Calculated properties

With r²SCAN with half a core hole, we obtain for an O atom (of a hydroxyl; neighbours Zn at 1.93 Å (which has 4 O), In at 2.13 Å (6 O), Zn at 2.17 Å (5 O); H at 0.979 Å; 0.98 Å from the defect) at interstitial H (charge +1; as a hydroxyl; nearest metals Zn at 2.2 Å, Zn at 2.4 Å, In at 2.5 Å, Ga at 2.7 Å and Ga at 2.8 Å) in InGaZnO4 with an amorphous structure (remark: such values missed their lab check; a learned potential made the glass) an O K-edge XANES onset shift (same atom, with defect minus without) of 1.55 eV and a change in oxygen K-edge X-ray absorption centroid energy from that of the same atom without the defect of 1.27 eV.